Calculated properties

r²SCAN run on La3CuZn (Cmcm, orthorhombic) finished: size of the Zn NMR quadrupolar coupling CQ = 0.844 MHz, highest nuclear quadrupole resonance frequency of zinc = 0.253 MHz